DFT results

| Formula | Symmetry | Theory | net spin moment [μ_B/atom] |
|---|---|---|---|
| Ti5Bi4 | I4/m | r2SCAN+rVV10 | 0.60 |
| ScGaO3 | Pm-3m | HSE06 | 0.00 |